At the r2SCAN level, monoclinic Pd5Si (space group C2/m, #12) shows an imaginary part of the interband dielectric function at 3 eV of 11 and an imaginary part of the interband dielectric function at 5 eV of 5.3.
According to r2SCAN, monoclinic Ca8Rh2In (space group C2, #5) has an average Bader volume of Ca of 21.5 Å^3, an average Bader volume of Rh of 57.5 Å^3 and an average Bader volume of In of 64.7 Å^3.
According to r2SCAN, Nb3GaN (space group Cmcm) has an elastic tensor component C44 of 77.1 GPa, an elastic tensor component C55 of 113 GPa and an elastic tensor component C66 of 162 GPa.
According to r2SCAN, monoclinic LaAu2O4 (space group C2/c, #15) has a per-atom electron population of the occupied O(2p) states of 4.9 and a centre of gravity of the occupied O 2p states with respect to the top of the valence band of -4.06 eV.
According to r2SCAN, tetragonal Ca2Rh5InGe2 (space group P4/mbm, #127) has an ε1 at 633 nm of -4.4 and an Im(ε) at 633 nm of 19.
According to r2SCAN+rVV10, trigonal AgUBr6 (space group P-31m, #162) has an effective valence band density of states (300 K) of 2.4e+20 cm⁻³, a spacing between the uppermost valence band and the next one of like spin of 0.00 eV and an energy distance to the opposite-spin VBM of 0.03 eV.
According to r2SCAN, triclinic Mg4GaBi2 (space group P1, #1) has a partial DOS of Ga 4s states at EF per eV and Ga atom of 0.014, a partial DOS of Ga 4p states at EF per eV and Ga atom of 0.32, a partial DOS of Bi 6s states at EF per eV and Bi atom of 0.009 and a partial DOS of Bi 6p states at EF per eV and Bi atom of 0.26.
At the r2SCAN level, orthorhombic Ba3In2Ga2 (space group Immm, #71) shows an average QTAIM charge of Ba of 1.19 e, an average QTAIM charge of In of -1.06 e and an average QTAIM charge of Ga of -0.72 e.
At the r2SCAN level, monoclinic Pd6AgBi2 (space group C2/m, #12) shows a per-atom electron population of the occupied Bi(6p) states of 3.1 and a Bi 6p-band center vs. EF (occupied states) of -4.17 eV.
According to r2SCAN+U+rVV10, monoclinic RbTi2Cl6 (space group C2/m, #12) has an electron effective mass along [010] of 3.4 m_e and an electron effective mass along the a axis of 3.8 m_e.
At the r2SCAN level, tetragonal Ti5CrFe4 (space group P4/mmm, #123) shows a color coordinate L* of 80, a CIE 1976 a* coordinate of 1, a CIELAB b* (+ yellow, − blue) of -1 and a C*ab of 1.
According to r2SCAN+rVV10, tetragonal NH4InI4 (space group I4_1/a, #88) has an average Bader volume of N of 15.4 Å^3, an average Bader volume of H of 3.4 Å^3, an average Bader volume of In of 20.5 Å^3 and an average Bader volume of I of 52.4 Å^3.